First-principles data

When pyrrole adsorbed on Si(100)-(2×1), with one Cl on each dimer atom (molecular adsorbate, areal density 0.85 nm⁻²) is calculated with r²SCAN+rVV10, the shortest nonbonded H···Cl distance between adsorbate H and surface Cl is 2.86 Å.
When HfCp(NMe2)3 adsorbed on chlorinated monoclinic HfO2(-111), with 2.3 terminal Cl and 6.9 bridging Cl per nm² (molecular adsorbate, areal density 0.76 nm⁻²) is calculated with r²SCAN+rVV10, the shortest nonbonded H···Cl distance between adsorbate H and surface Cl is 2.72 Å, the largest Hf-C bond length change upon adsorption is -0.046 Å and the largest Hf-N bond length change upon adsorption is 0.025 Å.
When CH4 adsorbate on dimerized Si0.5Ge0.5(100), 2×1 reconstruction, every dimer atom carrying exactly one Cl (molecular adsorbate, areal density 0.82 nm⁻²) is calculated with r²SCAN+rVV10 (remark: one random arrangement of the alloy), the shortest nonbonded H···Cl distance between adsorbate H and surface Cl is 3.07 Å and the largest C-H bond length change upon adsorption is 0.001 Å.
When atomic H adsorbed on β-Si3N4(0001) with 6.0 Cl and 6.0 NH per nm² (coverage 0.67 per nm²) is calculated with r²SCAN+rVV10, the shortest nonbonded H···Cl distance between adsorbate H and surface Cl is 2.76 Å.
We ran r²SCAN+rVV10 on H2O at the mono-Cl-terminated Ge(111) surface, one Cl per topmost Ge (molecular adsorbate, areal density 0.80 nm⁻²) and found that its shortest nonbonded H···Cl distance between adsorbate H and surface Cl is 2.75 Å and its largest O-H bond length change upon adsorption is 0.002 Å.